Calculated properties

Formula	Symmetry	System	experiment	Method	Result
SrGe4O9	C2	on the lattice of CaGe4O9	-	HISS	theoretical bandgap energy 6.7 eV
tristrontium aluminate	I4/mmm, no. 139	-	Sr3Al2O6 (Pa-3): formation enthalpy -844.79 kcal/mol (298 K)	TM	formation energy -3.0 eV atom⁻¹
gamma''-NbNi3	I4/mmm	-	-	vdW-DF-cx	DOS near EF (about ±0.2 eV) 0.422 states/eV per atom; avg. Fermi velocity vF 4.020 10⁵ m/s
In2Al2AsP3	P3m1, no. 156	-	-	DFT (PBEsol)	volume 23 Å³ per atom